Calculated properties

At the rev-vdW-DF2//r²SCAN+rVV10 level, the reaction Hf* + 2 Al(C2H5)3(g) → [2 Al in Hf's place, with 2 C2H5 adsorbed]* + Hf(C2H5)4(g) at a top Hf atom (originally bonded to 6 O) on pristine monoclinic HfO2(-111) (1.31 nm^2 surface supercell) (remark: not checked against measurements; a state may be metastable) shows an energy change of the conversion reaction of -0.38 eV.

At the ωB97M-V//r²SCAN+rVV10 level, the reaction In* + ZrCl4(g) → [1 Zr in In's place, with 1 Cl adsorbed]* + InCl3(g) at a top In atom (originally bonded to 5 O) on clean (111) surface of bixbyite In2O3 (1.78 nm^2 surface supercell) (remark: not checked against measurements) shows an energy change of the conversion reaction of -2.39 eV.

At the HSE06-D3(BJ)//r²SCAN+rVV10 level, the reaction Ga* + SiF4(g) → [1 Si in Ga's place, with 1 F adsorbed]* + GaF3(g) at a top Ga atom (originally bonded to 3 O) on clean β-Ga2O3(010) (1.37 nm^2 surface supercell) (remark: not checked against measurements; the surface is metastable, as it has a lower form) shows an energy change of the conversion reaction of 0.17 eV.

According to rev-vdW-DF2//r²SCAN+rVV10, the reaction Co* + AlCl3(g) → [1 Al in Co's place, with 1 Cl adsorbed]* + CoCl2(g) at a top Co atom (originally bonded to 5 O) on bare (100) facet of CoO (1.42 nm^2 surface supercell) (remark: not checked against measurements; its electronic state is in doubt) has an energy change of the conversion reaction of -1.21 eV.

According to HSE06-D3(BJ)//r²SCAN+rVV10, the reaction Ti* + MoF6(g) → [1 Mo in Ti's place, with 2 F adsorbed]* + TiF4(g) at a top Ti atom (originally bonded to 5 O) on pristine rutile TiO2(110) (1.15 nm^2 surface supercell) (remark: not checked against measurements; sensitive to the slab's thickness) has an energy change of the conversion reaction of -2.48 eV.

At the RPBE//r²SCAN+rVV10 level, the reaction La* + AlCl3(g) → [1 Al in La's place]* + LaCl3(g) at a top La atom (originally bonded to 6 O) on bare hexagonal La2O3(0001) (1.20 nm² cell) (remark: not checked against measurements) shows an energy change of the conversion reaction of 0.30 eV.

At the rev-vdW-DF2//r²SCAN+rVV10 level, the reaction Sn* + WF6(g) → [1 W in Sn's place, with 2 F adsorbed]* + SnF4(g) at a top Sn atom (originally bonded to 5 O) on pristine rutile SnO2(110) (1.29 nm^2 surface supercell) (remark: not checked against measurements; sensitive to the slab's thickness) shows an energy change of the conversion reaction of 1.22 eV.

According to ωB97M-V//r²SCAN+rVV10, the reaction Y* + BCl3(g) → [1 B in Y's place]* + YCl3(g) at a top Y atom (originally bonded to 5 O) on bare bixbyite Y2O3(111) (1.94 nm² cell) (remark: not checked against measurements) has an energy change of the conversion reaction of 0.87 eV.

According to ωB97M-V//r²SCAN+rVV10, the reaction Fe* + SiCl4(g) → [1 Si in Fe's place, with 1 Cl adsorbed]* + FeCl3(g) at a top Fe atom (originally bonded to 5 O) on bare α-Fe2O3(01-12) (1.35 nm² cell) (remark: not checked against measurements; a state may be metastable) has an energy change of the conversion reaction of -1.00 eV.

According to r²SCAN+rVV10, the reaction Zn* + Al(C2H5)3(g) → [1 Al in Zn's place, with 1 C2H5 adsorbed]* + Zn(C2H5)2(g) at a top Zn atom (originally bonded to 3 O) on bare (10-10) face of hexagonal wurtzite ZnO (1.34 nm^2 surface supercell) (remark: not checked against measurements) has an energy change of the conversion reaction of -2.84 eV.

According to ωB97M-V//r²SCAN+rVV10, the reaction Mg* + B(CH3)3(g) → [1 B in Mg's place, with 1 CH3 adsorbed]* + Mg(CH3)2(g) at a top Mg atom (originally bonded to 5 O) on bare (100) facet of MgO (1.41 nm^2 surface supercell) (remark: not checked against measurements) has an energy change of the conversion reaction of 4.20 eV.

According to rev-vdW-DF2//r²SCAN+rVV10, the reaction Cr* + NbF5(g) → [1 Nb in Cr's place, with 2 F adsorbed]* + CrF3(g) at a top Cr atom (originally bonded to 5 O) on bare (01-12) facet of Cr2O3 (1.32 nm^2 surface supercell) (remark: not checked against measurements) has an energy change of the conversion reaction of 0.32 eV.